DyNi4Cd (space group F-43m), In(Cd), 1 of 4 replaced
functional: PBEsol
remark: not the ground state
DOS within ~0.4 eV of EF: 1.627 states/eV per atom
DOS spin polarization near EF: -55.41 %
total magnetization of the cell: 20.73 Bohr magnetons
maximum local spin moment: 4.826 Bohr magnetons

AcZnPO (space group P4/nmm), (100) surface, 18.3 Å film
functional: HSE06
surface energy per unit area: 0.88 J m-2

CaCrP2O7 (space group P-1), V(O)[0] (site 1 of 7), 44-atom simulation cell
functional: DSH
remark: not the ground state
calculated widest gap in the density of states around EF: 6.545 eV
calculated E_gap (HOMO-LUMO): 6.545 eV
total magnetization of the cell: 16 Bohr magnetons
maximum local spin moment: 3.403 Bohr magnetons

cobalt pyrophosphate (space group P2_1/c), (010) surface, 14.5-Å-thick slab
functional: PBEsol
remark: not the ground state
net magnetic moment μ: 0.55 μB/atom